Computed values

We ran one-shot HSE06 on r2SCAN+rVV10 orbitals and geometries on an m-HfO2 (-111) slab in vacuum (P21/c, 6 cation layers) (2 H2O per side, doping 2 Gd_Hf and 1 V_O per 44 Å² cell, dopants in the top cation layer) (remark: not checked against measurements; sensitive to the arrangement of H; the k-mesh can miss a band edge; 4f levels left out) and found that its ionisation energy (face near the dopants) is 5.81 eV, its ionisation energy (far face) is 7.29 eV, its electron affinity (face near the dopants) is 0.76 eV, its electron affinity (far face) is 2.24 eV and its calculated band gap (counting any surface states) is 5.0 eV.
When a free-standing (100) film of 6 cation layers cut from polar orthorhombic (Pca21) HfO2 (polar axis c, 1×2 cell, bare, doped with 1 Mg for Hf and 1 O vacancy per 51 Å² cell, dopants in the outermost cation layer) is calculated with r2SCAN+rVV10 (remark: not checked against measurements; the doped film is only metastable; the k-mesh can miss a band edge), the ionisation energy (face near the dopants) is 7.57 eV, the ionisation energy (far face) is 7.57 eV, the electron affinity (face near the dopants) is 3.39 eV, the electron affinity (far face) is 3.39 eV and the calculated band gap (counting any surface states) is 4.2 eV.
We ran r2SCAN+rVV10 on a free-standing (101) film of 6 cation layers cut from tetragonal (P42/nmc) HfO2 (indexed on a 3.6 × 3.6 × 5.2 Å cell, with 2 H2O taken up on each face, doped with 2 N for O and 1 O vacancy per 45 Å² cell, dopants in the middle layers) (remark: not checked against measurements; sensitive to the arrangement of H; the k-mesh can miss a band edge) and found that its ionisation energy (face with the higher vacuum level before doping) is 6.79 eV, its ionisation energy (face with the lower vacuum level before doping) is 6.22 eV, its electron affinity (face with the higher vacuum level before doping) is 2.71 eV, its electron affinity (face with the lower vacuum level before doping) is 2.14 eV and its calculated band gap (counting any surface states) is 4.1 eV.
We ran r2SCAN+rVV10 on a slab model of the orthorhombic Pca21 Hf0.5Zr0.5O2 (111) surface (free-standing, 5 cation layers) (each surface takes up 4 O as peroxide per 45 Å² cell, polar direction c, Hf and Zr ordered in alternate layers) (remark: the same calculation in HSE06 missed its lab check; the k-mesh can miss a band edge) and found that its ionisation energy (from the bulk band edge, polarization's positive face) is 7.50 eV and its ionisation energy (from the bulk band edge, polarization's negative face) is 8.63 eV.
We ran r2SCAN+rVV10 on a free-standing (001) film of 6 cation layers cut from monoclinic (P21/c) HfO2 (2×1 cell, bare, doped with 2 Nd for Hf and 1 O vacancy per 53 Å² cell, dopants in the middle layers) (remark: not checked against measurements; the doped film is only metastable; the k-mesh can miss a band edge; 4f levels left out) and found that its ionisation energy (face with the higher vacuum level) is 7.42 eV, its ionisation energy (face with the lower vacuum level) is 6.84 eV, its electron affinity (face with the higher vacuum level) is 3.78 eV, its electron affinity (face with the lower vacuum level) is 3.19 eV and its calculated band gap (counting any surface states) is 3.6 eV.
We ran one-shot HSE06 on r2SCAN+rVV10 orbitals and geometries on a slab model of the orthorhombic Pca21 Hf0.5Zr0.5O2 (100) surface (free-standing, 6 cation layers) (polar along c, Hf and Zr alternating plane by plane, 1×2 supercell, clean, 2 Ga replacing Hf and 1 missing O per 51 Å² cell, dopants placed in the subsurface cation layer of the face that had the lower vacuum level prior to doping) (remark: not checked against measurements; the doped film is only metastable; the k-mesh can miss a band edge) and found that its ionisation energy (face with the higher vacuum level before doping) is 8.37 eV, its ionisation energy (face with the lower vacuum level before doping) is 8.22 eV, its electron affinity (face with the higher vacuum level before doping) is 3.25 eV, its electron affinity (face with the lower vacuum level before doping) is 3.10 eV and its calculated band gap (counting any surface states) is 5.1 eV.
When a free-standing La2O3 (0001) thin film of 8 cation layers (hexagonal, P-3m1) (indices based on a 3.9 × 3.9 × 6.1 Å unit cell, bare surfaces) is calculated with r2SCAN+rVV10 (remark: not checked against measurements; the k-mesh can miss a band edge), the ionisation energy (mean of both faces) is 5.70 eV, the electron affinity (mean of both faces) is 1.36 eV and the calculated band gap (counting any surface states) is 4.3 eV.
When a slab model of the orthorhombic Pca21 ZrO2 (111) surface (free-standing, 6 cation layers) (polar along c, 1×2 in-plane supercell, 2 ion pairs adsorbed (OH⁻ on the positive side, H⁺ on the negative side), 2 substitutional yttrium on zirconium sites and 1 oxygen vacancy per 92 Å² supercell, dopants in the cation plane nearest the negative polar surface) is calculated with r2SCAN+rVV10 (remark: not checked against measurements; includes a lasting rearrangement of the host; sensitive to the arrangement of H; the k-mesh can miss a band edge), the ionisation energy (polarization's positive face) is 6.50 eV, the ionisation energy (polarization's negative face) is 5.83 eV, the electron affinity (polarization's positive face) is 2.30 eV, the electron affinity (polarization's negative face) is 1.64 eV and the calculated band gap (counting any surface states) is 4.2 eV.
When a free-standing (010) film of 6 cation layers cut from polar orthorhombic (Pca21) ZrO2 (polar axis c, 2×1 cell, bare, doped with 1 La for Zr and 1 interstitial H per 54 Å² cell, dopants in the outermost cation layer) is calculated with r2SCAN+rVV10 (remark: not checked against measurements; the k-mesh can miss a band edge), the ionisation energy (face near the dopants) is 6.32 eV, the ionisation energy (far face) is 8.00 eV, the electron affinity (face near the dopants) is 2.31 eV, the electron affinity (far face) is 3.99 eV and the calculated band gap (counting any surface states) is 4.0 eV.
When a c-ZrO2 (111) slab in vacuum (Fm-3m, 5 cation layers) (biaxial ε of +3%, bare, symmetry-restricted) is calculated with one-shot HSE06 on r2SCAN+rVV10 orbitals and geometries (remark: this method missed its lab check; keeps its phase only while its symmetry is held; the k-mesh can miss a band edge), the ionisation energy (from the bulk band edge, mean of both faces) is 7.62 eV.
We ran one-shot HSE06 on r2SCAN+rVV10 orbitals and geometries on a free-standing (101) film of 6 cation layers cut from tetragonal (P42/nmc) Hf0.5Zr0.5O2 (indexed on a 3.6 × 3.6 × 5.2 Å cell, Hf and Zr in alternate planes, 1×2 cell, bare, doped with 1 Si for Hf per 90 Å² cell, dopants in the middle layers) (remark: not checked against measurements; the k-mesh can miss a band edge) and found that its ionisation energy (face with the higher vacuum level before doping) is 7.97 eV, its ionisation energy (face with the lower vacuum level before doping) is 7.96 eV, its electron affinity (face with the higher vacuum level before doping) is 2.29 eV, its electron affinity (face with the lower vacuum level before doping) is 2.28 eV and its calculated band gap (counting any surface states) is 5.7 eV.
When a freestanding (001)-oriented film of θ-phase Al2O3 (C2/m, 6 cation layers thick) (indices based on a 11.8 × 2.9 × 5.6 Å unit cell, bare surfaces) is calculated with HSE06 on r2SCAN+rVV10 geometries (remark: not checked against measurements; the k-mesh can miss a band edge), the ionisation energy (mean of both faces) is 9.49 eV, the electron affinity (mean of both faces) is 4.48 eV and the calculated band gap (counting any surface states) is 5.0 eV.
We ran r2SCAN+rVV10 on a free-standing (001) film of 6 cation layers cut from antipolar orthorhombic (Pbca) HfO2 (indexed on a 10.0 × 5.2 × 5.0 Å cell, bare, doped with 1 Si for Hf per 52 Å² cell, dopants in the second cation layer) (remark: not checked against measurements; includes a lasting rearrangement of the host; the k-mesh can miss a band edge) and found that its ionisation energy (face near the dopants) is 6.75 eV, its ionisation energy (far face) is 7.09 eV, its electron affinity (face near the dopants) is 2.71 eV, its electron affinity (far face) is 3.05 eV and its calculated band gap (counting any surface states) is 4.0 eV.